Simulation summary

| compound | case | functional | remark | net spin on all the Ir atoms [electrons] | net spin on all the N atoms [electrons] | net spin on all the Si atoms [electrons] |
|---|---|---|---|---|---|---|
| β-Si<sub>3</sub>N<sub>4</sub> | substitutional iridium on the silicon site, spin-1/2 center with charge -2 and roughly C1 symmetry | DD-PBE0 on HSE06 geometries | the ground state is unsure | 0.64 | 0.28 | 0.08 |